DFT results

When orthorhombic HfTiVInC (No. 47) is calculated with LDA (remark: doubtful: it includes the strain energy of another functional's geometry), the energy of mixing from HfTi2InC and HfV2InC in the P4/mmm structure is -15.36 meV/atom.